compound, symmetry, method, ideal switching field [MV/cm]
LiVO3, R3c, a switching path (energies and Berry phases in r2SCAN), 24.1
ZnO, -, a switching path (energies and Berry phases in r2SCAN), 20.4
lithium niobate-type MgTiO₃, -, a switching path (energies and Berry phases in r2SCAN+U), 23.8
Sb2O3, P212121, a symmetry test for polarity (on r2SCAN's structure), 0
MnTiO₃-II, -, a switching path (energies and Berry phases in r2SCAN+U), 10.2